First-principles data

When B2MoTi (Pmc21, no. 26) is calculated with DFT (r2SCAN), the mean imaginary dielectric constant ε₂ due to interband transitions at wavelengths of 800 to 2500 nm is 41. When HfTi2PtN (P4/mmm) is calculated with DFT (r2SCAN), the mean imaginary dielectric constant ε₂ due to interband transitions at wavelengths of 800 to 2500 nm is 28. When In3Sc2Zn (Fmmm, no. 69) is calculated with DFT (r2SCAN), the mean imaginary dielectric constant ε₂ due to interband transitions at wavelengths of 800 to 2500 nm is 29. We ran DFT (r2SCAN) on CoMoNi2 (I-4m2, no. 119) and found that its mean imaginary dielectric constant ε₂ due to interband transitions at wavelengths of 800 to 2500 nm is 48. We ran DFT (r2SCAN) on AuInPd6 (P-6m2, no. 187) and found that its mean imaginary dielectric constant ε₂ due to interband transitions at wavelengths of 800 to 2500 nm is 42. We ran DFT (r2SCAN) on Au8SnZn2 (C2/m, no. 12) and found that its mean imaginary dielectric constant ε₂ due to interband transitions at wavelengths of 800 to 2500 nm is 42. When Fe6GaMn (P-6m2, no. 187) is calculated with DFT (r2SCAN), the mean imaginary dielectric constant ε₂ due to interband transitions at wavelengths of 800 to 2500 nm is 44. When Ag4EuIn8 (I4/mmm, no. 139) is calculated with DFT (r2SCAN), the mean imaginary dielectric constant ε₂ due to interband transitions at wavelengths of 800 to 2500 nm is 74. We ran DFT (r2SCAN) on AuBaPd2 (R-3m, no. 166) and found that its mean imaginary dielectric constant ε₂ due to interband transitions at wavelengths of 800 to 2500 nm is 22. When MgHf2In3 (Cmmm) is calculated with DFT (r2SCAN), the mean imaginary dielectric constant ε₂ due to interband transitions at wavelengths of 800 to 2500 nm is 24. We ran r²SCAN+rVV10 on As5FLa6 (C2/m, no. 12) and found that its mean imaginary dielectric constant ε₂ due to interband transitions at wavelengths of 800 to 2500 nm is 2.7. When Ca4TlPbN2 (Amm2) is calculated with DFT (r2SCAN), the mean imaginary dielectric constant ε₂ due to interband transitions at wavelengths of 800 to 2500 nm is 7.5. When AgAu2Pd6 (C2/m, no. 12) is calculated with DFT (r2SCAN), the mean imaginary dielectric constant ε₂ due to interband transitions at wavelengths of 800 to 2500 nm is 43. We ran DFT (r2SCAN) on Al10Fe2Hf (Cmcm, no. 63) and found that its mean imaginary dielectric constant ε₂ due to interband transitions at wavelengths of 800 to 2500 nm is 44. When HfMnNb2 (Immm, no. 71) is calculated with DFT (r2SCAN), the mean imaginary dielectric constant ε₂ due to interband transitions at wavelengths of 800 to 2500 nm is 43. We ran DFT (r2SCAN) on ZrCo2Ga5 (I4/mmm) and found that its mean imaginary dielectric constant ε₂ due to interband transitions at wavelengths of 800 to 2500 nm is 30. When BaGa3Rh2 (Cmcm, no. 63) is calculated with DFT (r2SCAN), the mean imaginary dielectric constant ε₂ due to interband transitions at wavelengths of 800 to 2500 nm is 39. We ran DFT (r2SCAN) on Ba2RhZn (P21/m, no. 11) and found that its mean imaginary dielectric constant ε₂ due to interband transitions at wavelengths of 800 to 2500 nm is 21. When Al3Mn2V3 (Immm, no. 71) is calculated with DFT (r2SCAN), the mean imaginary dielectric constant ε₂ due to interband transitions at wavelengths of 800 to 2500 nm is 27. We ran DFT (r2SCAN) on Ag5AuZn2 (Pbam, no. 55) and found that its mean imaginary dielectric constant ε₂ due to interband transitions at wavelengths of 800 to 2500 nm is 29. When Pd2CuAg5 (Pbam) is calculated with DFT (r2SCAN), the mean imaginary dielectric constant ε₂ due to interband transitions at wavelengths of 800 to 2500 nm is 9.7. We ran DFT (r2SCAN) on Au2BaCaSn2 (P-3m1, no. 164) and found that its mean imaginary dielectric constant ε₂ due to interband transitions at wavelengths of 800 to 2500 nm is 17. When AuSn2 (I4/mcm, no. 140) is calculated with DFT (r2SCAN), the mean imaginary dielectric constant ε₂ due to interband transitions at wavelengths of 800 to 2500 nm is 66. We ran DFT (r2SCAN) on Ga4IrNiY2 (Amm2, no. 38) and found that its mean imaginary dielectric constant ε₂ due to interband transitions at wavelengths of 800 to 2500 nm is 29.